compound & case & theory & remark & result \\
\hline
an isolated pair of neutral Ca and Kr atoms & lowest electronic state found & scalar-relativistic r2SCAN & - & highest occupied orbital energy (0.25 Å apart) -4.15 eV; highest occupied orbital energy (0.3 Å apart) -3.82 eV; highest occupied orbital energy (0.35 Å apart) -3.61 eV; highest occupied orbital energy (0.4 Å apart) -3.16 eV; highest occupied orbital energy (0.45 Å apart) -5.38 eV; highest occupied orbital energy (0.5 Å apart) -5.11 eV \\
F atom elimination from SeF$_3$ upon gas-phase electron capture to leave the SeF$_2$⁻ anion & - & PBE0-D3(BJ)//ωB97X-D3(BJ) & not checked against measurements & thermochemical threshold energy at 0 K 0.60 eV \\